Q: What does r²SCAN on HSE06 geometries give for interstitial Rh in monoclinic HfO2 [P21/c] (charge 0, spin 1/2, about C1 symmetry, nucleus: Hf with 7 O at 2.13 to 2.26 Å and 1 Rh at 2.46 Å, 2.46 Å from the atom with the most spin) (remark: hardly checked against measurements for such a metal; this charge is never the stable one; the isotropic part lacks core polarization)?
A: The A_iso(¹⁷⁷Hf) is -17.2 MHz and the dipolar ¹⁷⁷Hf hyperfine coupling constant T (A∥ = a_iso + 2T) is -1.22 MHz.